Relaxed structures from a DFT study of Rh(Me-amd)(CO)2 adsorbed on Rh(111) precovered with 7.6 CO per nm²

They can include metastable forms and reference structures, such as a clean host or a free molecule. Learned potentials proposed many of the starting structures, and made any amorphous part.

A slab (C18H9N2O14Rh101), relaxed in rev-vdW-DF2 with the first 50 atoms held:
144
Lattice="13.4753 0 0 -6.7377 11.67 0 0 0 25" pbc="T T F"
Rh 0 1.556 6
Rh 2.695 1.556 6
Rh 5.39 1.556 6
Rh 8.085 1.556 6
Rh 10.78 1.556 6
Rh -1.347 3.89 6
Rh 1.348 3.89 6
Rh 4.043 3.89 6
Rh 6.738 3.89 6
Rh 9.433 3.89 6
Rh -2.695 6.224 6
Rh 0 6.224 6
Rh 2.695 6.224 6
Rh 5.39 6.224 6
Rh 8.085 6.224 6
Rh -4.043 8.558 6
Rh -1.347 8.558 6
Rh 1.348 8.558 6
Rh 4.043 8.558 6
Rh 6.738 8.558 6
Rh -5.39 10.892 6
Rh -2.695 10.892 6
Rh 0 10.892 6
Rh 2.695 10.892 6
Rh 5.39 10.892 6
Rh 1.348 0.778 8.2
Rh 4.043 0.778 8.2
Rh 6.738 0.778 8.2
Rh 9.433 0.778 8.2
Rh 12.128 0.778 8.2
Rh 0 3.112 8.2
Rh 2.695 3.112 8.2
Rh 5.39 3.112 8.2
Rh 8.085 3.112 8.2
Rh 10.78 3.112 8.2
Rh -1.347 5.446 8.2
Rh 1.348 5.446 8.2
Rh 4.043 5.446 8.2
Rh 6.738 5.446 8.2
Rh 9.433 5.446 8.2
Rh -2.695 7.78 8.2
Rh 0 7.78 8.2
Rh 2.695 7.78 8.2
Rh 5.39 7.78 8.2
Rh 8.085 7.78 8.2
Rh -4.043 10.114 8.2
Rh -1.347 10.114 8.2
Rh 1.348 10.114 8.2
Rh 4.043 10.114 8.2
Rh 6.738 10.114 8.2
Rh -0.004 0.008 10.348
Rh 5.384 0.015 10.381
Rh 8.084 0.016 10.397
Rh 10.782 0.003 10.367
Rh 1.338 2.333 10.351
Rh 4.038 2.327 10.4
Rh 6.725 2.32 10.393
Rh 9.417 2.317 10.379
Rh 12.114 2.343 10.369
Rh -2.698 4.681 10.358
Rh -0.006 4.667 10.368
Rh 2.713 4.655 10.38
Rh 5.389 4.665 10.377
Rh 8.088 4.667 10.354
Rh -1.348 7.018 10.379
Rh 1.347 6.996 10.354
Rh 4.035 7.015 10.36
Rh 6.736 7 10.362
Rh 9.428 7.007 10.357
Rh -2.699 9.336 10.356
Rh -0.004 9.34 10.371
Rh 2.695 9.34 10.383
Rh 5.379 9.335 10.371
Rh 8.079 9.325 10.355
Rh -4.048 11.665 10.36
Rh 6.712 3.9 12.531
Rh -0.014 1.579 12.565
Rh 1.356 3.888 12.551
Rh 9.422 3.877 12.55
Rh -0.018 6.212 12.628
Rh 2.673 6.206 12.573
Rh 5.349 6.223 12.561
Rh -4.029 8.554 12.552
Rh 1.325 8.56 12.624
Rh -5.44 10.86 12.631
Rh -2.723 10.897 12.579
Rh -0.001 10.902 12.58
Rh 2.681 10.904 12.646
Rh 5.388 10.903 12.576
Rh 2.655 1.542 12.651
Rh 5.345 1.541 12.668
Rh 10.78 1.564 12.685
Rh -1.387 3.913 12.712
Rh 4.057 3.897 12.702
Rh -2.685 6.25 12.657
Rh 8.078 6.251 12.719
Rh 4.029 8.531 12.67
Rh -1.376 8.618 12.681
Rh 6.711 8.565 12.668
Rh 8.058 1.563 12.808
C 8.185 4.628 13.912
C 1.241 2.432 13.972
C 1.302 6.963 14.016
C 6.569 7.006 14.047
C -4.073 11.549 13.999
C -1.315 5.517 14.115
C -3.914 7.157 14.058
C 6.947 9.978 14.133
C 1.426 10.061 14.054
C 4.131 11.59 14.055
C 11.295 2.791 14.206
C 4.004 8.494 14.516
C -1.423 8.806 14.515
N 5.187 1.607 14.801
C 8.201 1.586 14.763
N 4.149 3.708 14.769
Rh 6.731 2.915 14.899
H 3.805 5.755 14.992
H -0.513 11.48 15.039
O 8.127 4.468 15.136
O 1.18 2.483 15.16
O 1.374 6.945 15.198
O 6.461 6.905 15.222
O -3.946 7.257 15.234
O 1.347 10.067 15.234
O -4.078 11.532 15.189
O 4.22 11.511 15.227
O -1.309 5.563 15.292
O 6.873 10.028 15.303
C 4.423 2.589 15.442
O 11.259 2.805 15.375
C 3.616 4.832 15.548
C 5.518 0.413 15.611
H 2.528 4.725 15.685
O 3.984 8.469 15.665
O -1.444 8.898 15.662
O 8.693 1.183 15.753
H -2.109 11.487 15.83
H 4.108 4.915 16.528
H 6.006 0.701 16.557
C 3.932 2.377 16.847
H 3.726 1.316 17.018
H 3.001 2.93 17.009
H 4.671 2.709 17.594

A slab (C18H9N2O14Rh101), relaxed in rev-vdW-DF2 with the first 50 atoms held:
144
Lattice="13.4753 0 0 -6.7377 11.67 0 0 0 25" pbc="T T F"
Rh 0 1.556 6
Rh 2.695 1.556 6
Rh 5.39 1.556 6
Rh 8.085 1.556 6
Rh 10.78 1.556 6
Rh -1.347 3.89 6
Rh 1.348 3.89 6
Rh 4.043 3.89 6
Rh 6.738 3.89 6
Rh 9.433 3.89 6
Rh -2.695 6.224 6
Rh 0 6.224 6
Rh 2.695 6.224 6
Rh 5.39 6.224 6
Rh 8.085 6.224 6
Rh -4.043 8.558 6
Rh -1.347 8.558 6
Rh 1.348 8.558 6
Rh 4.043 8.558 6
Rh 6.738 8.558 6
Rh -5.39 10.892 6
Rh -2.695 10.892 6
Rh 0 10.892 6
Rh 2.695 10.892 6
Rh 5.39 10.892 6
Rh 1.348 0.778 8.2
Rh 4.043 0.778 8.2
Rh 6.738 0.778 8.2
Rh 9.433 0.778 8.2
Rh 12.128 0.778 8.2
Rh 0 3.112 8.2
Rh 2.695 3.112 8.2
Rh 5.39 3.112 8.2
Rh 8.085 3.112 8.2
Rh 10.78 3.112 8.2
Rh -1.347 5.446 8.2
Rh 1.348 5.446 8.2
Rh 4.043 5.446 8.2
Rh 6.738 5.446 8.2
Rh 9.433 5.446 8.2
Rh -2.695 7.78 8.2
Rh 0 7.78 8.2
Rh 2.695 7.78 8.2
Rh 5.39 7.78 8.2
Rh 8.085 7.78 8.2
Rh -4.043 10.114 8.2
Rh -1.347 10.114 8.2
Rh 1.348 10.114 8.2
Rh 4.043 10.114 8.2
Rh 6.738 10.114 8.2
Rh -0.001 4.675 10.344
Rh -2.705 9.35 10.345
Rh 0.002 9.337 10.35
Rh 5.394 9.334 10.347
Rh 0.003 0 10.364
Rh 2.691 0.007 10.376
Rh 5.384 0.016 10.353
Rh 8.091 0.008 10.381
Rh -1.344 2.338 10.371
Rh 1.349 2.34 10.363
Rh 4.053 2.327 10.407
Rh 6.732 2.336 10.41
Rh 9.419 2.338 10.386
Rh -2.701 4.683 10.38
Rh 2.69 4.678 10.378
Rh 5.387 4.664 10.362
Rh 8.07 4.668 10.366
Rh -1.354 6.998 10.363
Rh 1.349 6.999 10.362
Rh 4.04 7.004 10.368
Rh 6.744 6.999 10.379
Rh 9.418 7.006 10.376
Rh -5.387 9.337 10.367
Rh 2.709 9.354 10.367
Rh 4.031 11.667 10.383
Rh 1.337 8.572 12.548
Rh -2.659 10.883 12.515
Rh -0.01 10.881 12.474
Rh -0.024 1.519 12.593
Rh -1.353 3.92 12.621
Rh 1.307 3.901 12.609
Rh 4.005 3.884 12.627
Rh 6.717 3.881 12.579
Rh 9.425 3.869 12.586
Rh -0.011 6.247 12.623
Rh 5.375 6.246 12.629
Rh -4.026 8.565 12.564
Rh -1.354 8.575 12.589
Rh 4.045 8.589 12.551
Rh 6.724 8.578 12.636
Rh 5.34 10.909 12.562
Rh 8.092 1.543 12.654
Rh 2.65 1.571 12.711
Rh 10.793 1.586 12.68
Rh 8.101 6.19 12.664
Rh -2.716 6.266 12.687
Rh 2.682 6.272 12.679
Rh -5.369 10.888 12.707
Rh 2.644 10.894 12.671
Rh 5.355 1.521 12.762
C 12.169 0.668 14.016
C 10.773 3.216 14.033
C 5.294 4.699 14.015
C 0.039 7.94 13.998
C 8.088 9.288 14.041
C 2.593 3.252 14.091
C -0.048 4.662 14.055
C 5.51 7.77 14.059
C 1.936 0.422 14.218
C 8.053 5.988 14.497
C 2.671 6.369 14.521
C -2.61 6.508 14.516
C 5.153 1.486 14.701
N 2.555 10.991 14.724
N 8.136 1.353 14.772
H 3.1 8.984 14.832
Rh -0.246 11.653 14.896
H 7.191 3.211 14.969
O 12.216 0.617 15.203
O 10.763 3.271 15.221
O -0.045 4.707 15.234
O 5.354 4.687 15.198
O 5.41 7.809 15.235
O 0.091 8 15.183
O -5.27 9.154 15.21
O 2.538 3.326 15.262
O 1.939 0.429 15.388
C 8.908 0.395 15.411
C -1.558 10.422 15.414
C 3.144 9.874 15.469
C 7.827 2.56 15.572
O 8.014 5.873 15.642
O 4.716 1.933 15.698
O 2.671 6.425 15.669
O -2.535 6.632 15.656
H 4.197 10.072 15.718
H 8.739 3.101 15.843
O -2.363 9.774 15.92
H 2.571 9.652 16.382
H 7.267 2.309 16.487
C 9.346 0.634 16.83
H 9.958 1.55 16.845
H 3.222 11.488 17.213
H 8.493 0.789 17.506

A slab (C18H9N2O14Rh101), relaxed in rev-vdW-DF2 with the first 50 atoms held:
144
Lattice="13.4753 0 0 -6.7377 11.67 0 0 0 25" pbc="T T F"
Rh 0 1.556 6
Rh 2.695 1.556 6
Rh 5.39 1.556 6
Rh 8.085 1.556 6
Rh 10.78 1.556 6
Rh -1.347 3.89 6
Rh 1.348 3.89 6
Rh 4.043 3.89 6
Rh 6.738 3.89 6
Rh 9.433 3.89 6
Rh -2.695 6.224 6
Rh 0 6.224 6
Rh 2.695 6.224 6
Rh 5.39 6.224 6
Rh 8.085 6.224 6
Rh -4.043 8.558 6
Rh -1.347 8.558 6
Rh 1.348 8.558 6
Rh 4.043 8.558 6
Rh 6.738 8.558 6
Rh -5.39 10.892 6
Rh -2.695 10.892 6
Rh 0 10.892 6
Rh 2.695 10.892 6
Rh 5.39 10.892 6
Rh 1.348 0.778 8.2
Rh 4.043 0.778 8.2
Rh 6.738 0.778 8.2
Rh 9.433 0.778 8.2
Rh 12.128 0.778 8.2
Rh 0 3.112 8.2
Rh 2.695 3.112 8.2
Rh 5.39 3.112 8.2
Rh 8.085 3.112 8.2
Rh 10.78 3.112 8.2
Rh -1.347 5.446 8.2
Rh 1.348 5.446 8.2
Rh 4.043 5.446 8.2
Rh 6.738 5.446 8.2
Rh 9.433 5.446 8.2
Rh -2.695 7.78 8.2
Rh 0 7.78 8.2
Rh 2.695 7.78 8.2
Rh 5.39 7.78 8.2
Rh 8.085 7.78 8.2
Rh -4.043 10.114 8.2
Rh -1.347 10.114 8.2
Rh 1.348 10.114 8.2
Rh 4.043 10.114 8.2
Rh 6.738 10.114 8.2
Rh 5.381 0.013 10.349
Rh -2.711 9.349 10.345
Rh 2.684 0.008 10.376
Rh 8.089 0.006 10.375
Rh 13.472 0.003 10.369
Rh -1.343 2.335 10.362
Rh 1.339 2.331 10.386
Rh 4.066 2.316 10.413
Rh 6.741 2.33 10.408
Rh 9.429 2.354 10.353
Rh -2.685 4.683 10.372
Rh 0.01 4.66 10.352
Rh 2.692 4.675 10.384
Rh 5.38 4.661 10.356
Rh 8.08 4.679 10.359
Rh -1.353 6.999 10.361
Rh 1.355 6.998 10.361
Rh 4.039 7.004 10.369
Rh 6.745 6.999 10.372
Rh 9.424 7.011 10.377
Rh -5.388 9.345 10.371
Rh -0.001 9.333 10.351
Rh 5.397 9.336 10.354
Rh 2.704 9.354 10.365
Rh 4.034 11.667 10.371
Rh 10.75 1.583 12.549
Rh 9.416 3.903 12.488
Rh 1.341 8.577 12.548
Rh -0.036 10.867 12.466
Rh -1.345 3.919 12.642
Rh 4.051 3.895 12.589
Rh 6.735 3.893 12.577
Rh -0.001 6.245 12.611
Rh 5.382 6.247 12.612
Rh 6.732 8.547 12.65
Rh -4.024 8.556 12.563
Rh -1.356 8.578 12.586
Rh 4.044 8.578 12.571
Rh -2.685 10.905 12.57
Rh 5.342 10.887 12.56
Rh -0.055 1.538 12.718
Rh 2.695 1.583 12.684
Rh 8.131 1.589 12.65
Rh 1.36 3.899 12.664
Rh -2.711 6.233 12.682
Rh 8.105 6.194 12.688
Rh 2.697 6.257 12.682
Rh 2.676 10.912 12.66
Rh 5.427 1.53 12.848
Rh -5.402 10.885 12.751
C 11.93 2.405 14.003
C 5.351 4.673 13.985
C 0.035 7.896 13.992
C 2.833 0.03 14.058
C 0.032 4.789 14.062
C 5.397 7.896 14.051
C 8.134 9.13 14.053
C 6.572 11.615 14.054
C 2.284 2.899 14.177
C 7.996 6.104 14.522
C 2.712 6.289 14.526
C -2.619 6.377 14.52
Rh 6.979 0.199 14.784
C 5.462 1.569 14.824
N 8.618 1.645 14.768
N 2.408 11.076 14.764
H 7.7 3.502 15.003
H 2.527 9.004 15.021
O 11.812 2.407 15.187
O 5.375 4.692 15.171
O 0.001 4.807 15.242
O 0.085 7.937 15.176
O 5.311 7.899 15.231
O -5.228 9.054 15.226
O 6.426 11.521 15.227
O -3.821 11.639 15.235
O 2.324 2.96 15.346
C 9.232 0.618 15.405
H 9.457 3.497 15.367
C 8.513 2.934 15.464
C 2.824 9.909 15.558
O 7.923 6.053 15.67
O 2.717 6.305 15.675
O -2.553 6.455 15.666
H 3.917 9.897 15.689
C -0.874 10.664 15.672
O 4.987 2.078 15.766
O -1.576 10.006 16.298
H 8.272 2.805 16.529
H 2.335 9.903 16.544
H 10.916 0.269 16.651
C 9.927 0.747 16.723
H 10.079 1.79 17.006
H 9.362 0.235 17.516

A slab (C18H9N2O14Rh101), relaxed in rev-vdW-DF2 with the first 50 atoms held:
144
Lattice="13.4753 0 0 -6.7377 11.67 0 0 0 25" pbc="T T F"
Rh 0 1.556 6
Rh 2.695 1.556 6
Rh 5.39 1.556 6
Rh 8.085 1.556 6
Rh 10.78 1.556 6
Rh -1.347 3.89 6
Rh 1.348 3.89 6
Rh 4.043 3.89 6
Rh 6.738 3.89 6
Rh 9.433 3.89 6
Rh -2.695 6.224 6
Rh 0 6.224 6
Rh 2.695 6.224 6
Rh 5.39 6.224 6
Rh 8.085 6.224 6
Rh -4.043 8.558 6
Rh -1.347 8.558 6
Rh 1.348 8.558 6
Rh 4.043 8.558 6
Rh 6.738 8.558 6
Rh -5.39 10.892 6
Rh -2.695 10.892 6
Rh 0 10.892 6
Rh 2.695 10.892 6
Rh 5.39 10.892 6
Rh 1.348 0.778 8.2
Rh 4.043 0.778 8.2
Rh 6.738 0.778 8.2
Rh 9.433 0.778 8.2
Rh 12.128 0.778 8.2
Rh 0 3.112 8.2
Rh 2.695 3.112 8.2
Rh 5.39 3.112 8.2
Rh 8.085 3.112 8.2
Rh 10.78 3.112 8.2
Rh -1.347 5.446 8.2
Rh 1.348 5.446 8.2
Rh 4.043 5.446 8.2
Rh 6.738 5.446 8.2
Rh 9.433 5.446 8.2
Rh -2.695 7.78 8.2
Rh 0 7.78 8.2
Rh 2.695 7.78 8.2
Rh 5.39 7.78 8.2
Rh 8.085 7.78 8.2
Rh -4.043 10.114 8.2
Rh -1.347 10.114 8.2
Rh 1.348 10.114 8.2
Rh 4.043 10.114 8.2
Rh 6.738 10.114 8.2
Rh 2.685 0.008 10.37
Rh 5.375 0.007 10.355
Rh 8.088 0.004 10.376
Rh 13.472 0.002 10.354
Rh -1.342 2.335 10.36
Rh 1.349 2.343 10.363
Rh 4.072 2.316 10.411
Rh 6.745 2.328 10.41
Rh 9.428 2.351 10.351
Rh -2.688 4.674 10.36
Rh 0.004 4.664 10.355
Rh 2.698 4.679 10.38
Rh 5.385 4.66 10.354
Rh 8.08 4.685 10.364
Rh -4.042 7.012 10.401
Rh -1.359 6.996 10.368
Rh 1.353 6.999 10.364
Rh 4.037 7.003 10.37
Rh 6.748 7.007 10.373
Rh -5.382 9.346 10.381
Rh -2.716 9.343 10.363
Rh -0.008 9.327 10.353
Rh 5.394 9.333 10.359
Rh 2.698 9.354 10.363
Rh 4.031 11.665 10.375
Rh 9.416 3.894 12.488
Rh -0.038 10.864 12.465
Rh -0.029 1.558 12.579
Rh 10.768 1.567 12.557
Rh 1.366 3.902 12.639
Rh 4.048 3.891 12.604
Rh 6.735 3.893 12.578
Rh -0.001 6.24 12.622
Rh 5.384 6.242 12.616
Rh -1.344 8.577 12.59
Rh 1.336 8.575 12.555
Rh 4.026 8.574 12.575
Rh 6.715 8.554 12.597
Rh -2.701 10.906 12.574
Rh 2.69 10.905 12.648
Rh 5.377 10.893 12.589
Rh 2.692 1.584 12.67
Rh 8.143 1.586 12.654
Rh -1.345 3.906 12.671
Rh -2.711 6.203 12.679
Rh 8.095 6.212 12.692
Rh 2.695 6.259 12.687
Rh -4.036 8.561 12.655
Rh -5.419 10.907 12.7
Rh 5.434 1.524 12.84
C 2.724 0.051 14.048
C 12.091 2.256 13.963
C 5.349 4.665 13.997
C 5.398 7.842 14.01
C -0.011 7.872 14
C 2.423 2.978 14.138
C 0.089 4.753 14.062
C 6.636 10.837 14.144
C -2.604 5.998 14.507
C 7.954 6.147 14.524
C 2.718 6.32 14.529
C -4.044 8.719 14.499
N 2.423 11.067 14.748
Rh 7.011 0.207 14.765
C 5.482 1.558 14.819
N 8.686 1.649 14.754
H 7.816 3.53 14.991
H 2.456 8.995 15.023
O 12.058 2.187 15.153
O 5.39 4.681 15.181
O 0.075 4.761 15.242
O 0.021 7.918 15.186
O 5.378 7.905 15.194
O -3.903 11.665 15.225
O 2.455 3.047 15.308
O 6.54 10.842 15.317
C 9.273 0.609 15.387
H 9.564 3.472 15.394
C 8.604 2.934 15.462
C 2.803 9.891 15.546
O -4.067 8.78 15.648
O -2.561 5.883 15.654
O 7.877 6.106 15.673
O 2.734 6.356 15.679
H 3.896 9.831 15.66
O 5.004 2.06 15.764
C -0.789 10.721 15.772
H 8.336 2.797 16.52
H 2.33 9.915 16.54
O -1.464 10.101 16.464
H 10.919 0.166 16.658
C 9.976 0.728 16.703
H 10.213 1.766 16.943
H 9.366 0.3 17.514

A slab (C18H9N2O14Rh101, net moment 0.6 μB), relaxed in rev-vdW-DF2 with the first 50 atoms held:
144
Lattice="13.4753 0 0 -6.7377 11.67 0 0 0 25" pbc="T T F"
Rh 0 1.556 6
Rh 2.695 1.556 6
Rh 5.39 1.556 6
Rh 8.085 1.556 6
Rh 10.78 1.556 6
Rh -1.347 3.89 6
Rh 1.348 3.89 6
Rh 4.043 3.89 6
Rh 6.738 3.89 6
Rh 9.433 3.89 6
Rh -2.695 6.224 6
Rh 0 6.224 6
Rh 2.695 6.224 6
Rh 5.39 6.224 6
Rh 8.085 6.224 6
Rh -4.043 8.558 6
Rh -1.347 8.558 6
Rh 1.348 8.558 6
Rh 4.043 8.558 6
Rh 6.738 8.558 6
Rh -5.39 10.892 6
Rh -2.695 10.892 6
Rh 0 10.892 6
Rh 2.695 10.892 6
Rh 5.39 10.892 6
Rh 1.348 0.778 8.2
Rh 4.043 0.778 8.2
Rh 6.738 0.778 8.2
Rh 9.433 0.778 8.2
Rh 12.128 0.778 8.2
Rh 0 3.112 8.2
Rh 2.695 3.112 8.2
Rh 5.39 3.112 8.2
Rh 8.085 3.112 8.2
Rh 10.78 3.112 8.2
Rh -1.347 5.446 8.2
Rh 1.348 5.446 8.2
Rh 4.043 5.446 8.2
Rh 6.738 5.446 8.2
Rh 9.433 5.446 8.2
Rh -2.695 7.78 8.2
Rh 0 7.78 8.2
Rh 2.695 7.78 8.2
Rh 5.39 7.78 8.2
Rh 8.085 7.78 8.2
Rh -4.043 10.114 8.2
Rh -1.347 10.114 8.2
Rh 1.348 10.114 8.2
Rh 4.043 10.114 8.2
Rh 6.738 10.114 8.2
Rh 5.387 4.669 10.343
Rh 1.342 7.004 10.345
Rh 2.698 0.004 10.363
Rh 10.777 0.009 10.371
Rh 1.34 2.333 10.359
Rh 4.039 2.333 10.361
Rh 6.739 2.337 10.364
Rh 9.42 2.334 10.361
Rh 12.114 2.329 10.387
Rh -0.01 4.661 10.363
Rh 2.694 4.668 10.356
Rh 8.086 4.669 10.373
Rh 10.772 4.675 10.358
Rh -4.043 7.021 10.399
Rh -1.348 7.006 10.366
Rh 4.041 6.999 10.351
Rh 6.737 7.004 10.361
Rh -2.699 9.333 10.366
Rh -0.004 9.333 10.369
Rh 2.697 9.34 10.361
Rh 5.394 9.342 10.356
Rh 8.082 9.334 10.365
Rh -1.347 11.665 10.38
Rh 1.328 11.663 10.383
Rh 6.737 11.668 10.363
Rh 2.719 1.549 12.573
Rh 8.076 1.558 12.584
Rh -1.334 3.87 12.587
Rh 1.334 3.887 12.642
Rh 4.044 3.921 12.581
Rh 6.701 3.883 12.587
Rh 9.451 3.915 12.578
Rh 2.677 6.233 12.568
Rh 5.389 6.218 12.581
Rh -0.002 6.253 12.586
Rh 1.361 8.542 12.581
Rh -1.353 8.571 12.588
Rh 4.061 8.552 12.585
Rh 6.718 8.553 12.584
Rh -5.408 10.894 12.595
Rh -2.698 10.906 12.598
Rh 2.7 10.903 12.595
Rh 5.391 10.896 12.582
Rh 0.009 1.567 12.652
Rh 5.376 1.564 12.665
Rh 10.729 1.558 12.682
Rh -2.699 6.22 12.657
Rh 8.086 6.213 12.674
Rh -4.049 8.62 12.675
Rh 0.002 10.862 12.692
C 3.971 0.844 14.039
C 6.747 2.383 14.004
C 2.719 4.693 13.96
C -1.293 6.991 14.003
C 6.679 6.991 14.006
C 2.75 9.292 13.954
C -6.717 11.635 14.006
C 0 3.146 14.054
C 9.439 5.399 14.072
C 10.443 1.569 14.509
C -4.052 8.929 14.501
C -0.113 10.683 14.526
O 2.799 4.751 15.147
O 2.737 9.301 15.145
O 3.877 0.795 15.221
O 6.862 2.408 15.186
O -0.1 3.198 15.236
O 9.453 5.295 15.249
O -1.216 7.062 15.186
O 6.58 7.054 15.188
O 6.74 11.559 15.19
O -4.052 9.087 15.641
O 10.295 1.578 15.651
O -0.181 10.578 15.67
H 3.684 7.114 16.48
H 0.521 5.011 16.824
H 1.732 2.02 16.986
H 1.086 6.573 17.458
O 7.506 4.856 17.613
C 3.724 6.952 17.574
C 6.435 4.457 17.708
C 1.027 5.5 17.668
Rh 4.679 3.836 17.887
C 2.378 4.904 17.865
N 3.552 5.556 17.882
H 4.709 7.284 17.923
O 5.711 1.004 18.029
C 5.33 2.085 17.958
C 1.671 2.539 17.959
N 2.643 3.598 18.011
H 2.947 7.579 18.036
H 0.644 2.907 18.089
H 0.403 5.35 18.562
H 1.897 1.796 18.738
